Calculated properties

Zn₃Se₂S [Cmc2₁] was studied in DD-r²SCANH with spin-orbit coupling, where its excess of the least direct gap over the band gap by DD-r2SCANH equals 0.00 eV.
Within r²SCAN+U, NiTiP₂O₈ [P2₁/c] is found to have a calculated least direct gap of 2.25 eV.